Computed values

Formula	Symmetry	Theory	Result
Ba1 Mo2 O4	No. 2	r²SCAN+U	largest atomic magnetic moment 1.72 Bohr magnetons; saturation magnetization 0.00 T
Ag2 Br6 Tc1	No. 148	r²SCAN+rVV10	theoretical smallest direct band-gap energy Eg,dir 1.18 eV
Al1 Cu1 Se4 Sn1	No. 16	HSEsol	theoretical smallest direct band-gap energy Eg,dir 0.91 eV; theoretical density 5.14 g/cm³; formation energy with respect to competing phases 23 meV atom⁻¹
Ba1 O6 Pb1 Tc2	No. 225	r2SCAN	atomic volume 12.9 Å³ per atom
Cs2NiF4	I4/mmm	r2SCAN	atomic volume 18.4 Å³ per atom
Cd1 Cu1 Pd2	No. 123	the RPA on formation and cohesion (on PBEsol's orbitals)	cohesive energy in the random-phase approximation 3.14 eV atom⁻¹; RPA-calculated E_form -0.33 eV atom⁻¹
Cl3 Ti1	No. 12	r²SCAN+U+rVV10	current spin polarization along the optimal direction 0.0 %; maximal altermagnetic spin-splitting energy 0.00 eV; mean altermagnetic spin-splitting energy ⟨ΔE⟩ 0.000 eV
Al1 Ru1 Sc1 Zr1	No. 216	PBE	atomic volume 18.2 Å³ per atom